First-principles data

Formula; Symmetry; System; Theory; Surface energy [J/m²]
FeCu3; P4/mmm; (110) surface, 5.4 Å film; PBE; 1.65